Simulation summary

PET-OMat, by classical dynamics predicts that FeSi17N24 in Pm (temperature: 1600) has a mean linear thermal expansion coefficient from 300 to 1600 K by molecular dynamics with a universal interatomic potential of 4.6 ppm/K.

r²SCAN+rVV10 predicts that Ca16Bi31AsO64 in Cm has a volumetric mass density of 7.21 g cm⁻³ and a cohesive energy of 4.57 eV atom⁻¹.

r²SCAN+rVV10 gives CuCdIn4 in I422 a calculated VBM–CBM gap of 0.00 eV.

r²SCAN gives Al2SeO6 in P42/mnm a calculated lowest direct bandgap of 2.13 eV.

r²SCAN+rVV10 predicts that RbBa2As5 in Cmc21 has a ΔH_f of -0.91 eV atom⁻¹.

DD-RSH-CAM with spin-orbit coupling predicts that Mg3TeSe2 in Cc has an offset of the lowest direct gap above the band gap calculated with DD-RSH-CAM of 0.00 eV.

r²SCAN predicts that UNiIr in Imma has a ΔH_f of -0.53 eV atom⁻¹.

r²SCAN gives the (12-32) surface of Ba7CaMn4Fe4O24 in R3m a surface energy σ of 0.74 J/m².

r²SCAN gives PtCuAl4 in P4/mmm a bulk modulus of 121 GPa.

r²SCAN predicts that an isolated As impurity in Zr2TiN3 in Immm has a heat of solution of arsenic on the nitrogen sublattice of 1.96 eV, a ΔH_sol(As on N site) at saturation of 3.64 eV and a relaxation volume of As on the N site of 15.7 Å³.

HSE gives RbNaTe5 in Cm a calculated lowest direct bandgap of 0.71 eV.

HSE predicts that Rb3Y(BO3)2 in Pnnm has a calculated VBM–CBM gap of 4.75 eV.